amorphous InGaZnO4, O atom (bonded to 1 In, 1 Ga and 2 Zn; 3.92 Å from the defect) at an O vacancy holding one H (charge +1; as H on metal; the missing O was bonded to 1 In, 2 Ga and 1 Zn; nearest metals Zn at 2.0 Å, Ga at 2.2 Å, In at 2.3 Å, Zn at 3.3 Å and Ga at 3.4 Å) by r2SCAN meta-GGA (remark: such values missed their lab check; a learned potential made the glass; includes a lasting rearrangement of the glass) -> C_Q(¹⁷O) 2.02 MHz, asymmetry η$_Q$ of the quadrupole coupling tensor 0.72